compound & system & functional & remark & energy of the saddle point relative to the starting site, without zero-point energy [eV] \\
\hline
outward diffusion of F at the N-terminated ε-TaN(10-11) surface & 1.2 fluorine atoms per square nanometer, reaching the best surface site from the best buried site no deeper than 2.15 Å & BEEF-vdW on rescaled rev-vdW-DF2 geometries & not checked against measurements; metastable, as a structure with a displaced host atom lies lower; the saddle leads to a state with a displaced host atom; not the effective barrier, as the route passes a lower minimum that would trap the atom & 0.66 \\
O out-diffusion at the Pd(100) surface & O areal density 1.6 nm⁻², from the energetically preferred site 2.15–4.3 Å below the surface to that in the top 2.15 Å & BEEF-vdW on rescaled rev-vdW-DF2 geometries & not checked against measurements; not the effective barrier, as the route passes a lower minimum that would trap the atom & 0.67 \\
inward diffusion of N at the Al-terminated RuAl(100) surface & the most weakly bound atom of an adsorbed layer of 5.6 N atoms/nm² (4 per cell), with the others left on the surface, from its most stable site up to 2.15 Å deep to that 2.15 to 4.3 Å deep & r²SCAN+rVV10 on rescaled rev-vdW-DF2 geometries & not checked against measurements; metastable, as a structure with another adatom moved lies lower; a lower minimum on the outer side makes the barrier from there higher; not the effective barrier, as the route passes a lower minimum that would trap the atom & 1.67 \\
outward diffusion of O at the W(110) surface & the most weakly bound atom of an adsorbed layer of 5.3 O atoms/nm² (3 per cell), with the others left on the surface, from its most stable site up to 2.15 Å deep to that on the surface & RPBE on rescaled rev-vdW-DF2 geometries & not checked against measurements; metastable, as a structure with another adatom moved lies lower; the saddle leads to a state with another adatom moved; not the effective barrier, as the route passes a lower minimum that would trap the atom & 0.02 \\
outward diffusion of P at the Ir(111) surface & 1.7 P atoms/nm², from its most stable site 2.15 to 4.3 Å deep to that on the surface & RPBE on rescaled rev-vdW-DF2 geometries & not checked against measurements; a host atom moved far off its site; a lower minimum on the inner side makes the barrier from there higher; the saddle leads to a state with a displaced host atom; not the effective barrier, as the route passes a lower minimum that would trap the atom & 0.25 \\
F penetration into TiSi(210) (Si/Ti termination) & axes b < c < a, the most weakly bound atom of an adsorbed layer of 10.3 F atoms/nm² (10 per cell), with the others left on the surface, from its most stable site up to 2.15 Å deep to that 2.15 to 4.3 Å deep & r²SCAN+rVV10 on rescaled rev-vdW-DF2 geometries & not checked against measurements; metastable, as a structure with a displaced host atom lies over 1 eV lower; not the effective barrier, as the route passes a lower minimum that would trap the atom & 0.95 \\
inward diffusion of B at the Si-terminated (021) face of the C49 phase of TiSi2 & axes a < c < b, 1.2 B atoms/nm², from its most stable site up to 2.37 Å deep to that 2.37 to 4.73 Å deep & BEEF-vdW on rescaled rev-vdW-DF2 geometries & not checked against measurements; the real surface would probably be partly covered by its own adatoms; metastable, as a structure with a displaced host atom lies lower; the saddle leads to a state with a displaced host atom; not the effective barrier, as the route passes a lower minimum that would trap the atom & 0.97 \\
outward diffusion of O at the Al-terminated Al3Ti(110) surface & the most weakly bound atom of an adsorbed layer of 10.0 O atoms/nm² (7 per cell), with the others left on the surface, from its most stable site 2.15 to 5 Å deep to that up to 2.15 Å deep & RPBE on rescaled rev-vdW-DF2 geometries & not checked against measurements; the layer reconstructs the surface, and other reconstructions may be lower; not the effective barrier, as the route passes a lower minimum that would trap the atom & 0.08 \\
outward diffusion of S at the Sc-terminated ScSi(010) surface & axes c < a < b, 1.7 S atoms/nm², from its most stable site 2.15 to 4.3 Å deep to that up to 2.15 Å deep & r²SCAN+rVV10 on rescaled rev-vdW-DF2 geometries & not checked against measurements; metastable, as a structure with a displaced host atom lies over 1 eV lower; a whole plane shifted sideways, so it may depend on the slab's size; a lower route may have been missed; the saddle leads to a state with a displaced host atom; not the effective barrier, as the route passes a lower minimum that would trap the atom & 1.31 \\
Si out-diffusion at the Cu(100) surface & 1.7 Si atoms/nm², from the most stable site 2.15–4.3 Å below the surface to the most stable surface site & rev-vdW-DF2 & not checked against measurements; metastable, as a structure with a displaced host atom lies over 1 eV lower; a whole plane shifted sideways, so it may depend on the slab's size; the saddle leads to a state with a displaced host atom; not the effective barrier, as the route passes a lower minimum that would trap the atom & 0.06 \\
S out-diffusion at Si-terminated CoSi2(111) & S areal density 2.0 nm⁻², from the energetically preferred site 2.58–5.16 Å below the surface to that in the top 2.58 Å & BEEF-vdW on rescaled rev-vdW-DF2 geometries & not checked against measurements; the thin clean slab is slightly more stable with its upper planes slid; metastable, as a structure with a displaced host atom lies over 1 eV lower; the saddle leads to a state with a displaced host atom; not the effective barrier, as the route passes a lower minimum that would trap the atom & 0.23 \\
F out-diffusion at Si-terminated TaSi2(10-12) & most weakly bound atom of a 4.9 atoms/nm² F adlayer (5 per cell), the rest remaining adsorbed, from its most stable site at a depth of 2.15–4.3 Å to its most stable subsurface site within 2.15 Å of the surface & BEEF-vdW on rescaled rev-vdW-DF2 geometries & not checked against measurements; a host atom moved far off its site; a lower route may have been missed; the saddle leads to a state with a displaced host atom; not the effective barrier, as the route passes a lower minimum that would trap the atom & 0.70 \\